With r2SCAN, we obtain for vanadium on the Sn site in Ba2O6SnTi (Fm-3m) (1-in-4 replacement) a calculated widest DOS gap near the Fermi level EF of 1.648 eV and a calculated energy gap between occupied and unoccupied states of 0.774 eV.

Calculations on a S_I center in AlISe (C2/m) (1-in-12 replacement) with LDA yield a calculated widest DOS gap near the Fermi level EF of 1.838 eV and a calculated energy gap between occupied and unoccupied states of 0.000 eV.

Calculations on a Sb_Ge center (site 6 of 7) in Ge7S2Se2Te3 (Cm) (1-in-28 replacement) with r2SCAN+SOC yield a calculated widest DOS gap near the Fermi level EF of 0.203 eV and a calculated energy gap between occupied and unoccupied states of 0.000 eV.

Calculations on an O_S center (2-fold site) in GePdS2Se (C2/m) (1-in-12 replacement) with LDA yield a calculated widest DOS gap near the Fermi level EF of 0.937 eV and a calculated energy gap between occupied and unoccupied states of 0.937 eV.